Calculated properties

Calculations on RbLi6BiO6 (R-3m, #166) (at the lattice parameters of KLi6BiO6) with GGA-PBE yield a calculated bandgap energy of 1.58 eV.
With GGA-PBE, we obtain for NaCuI2 (P4/mmm, #123) a second-order elastic constant C44 of 10.83 GPa.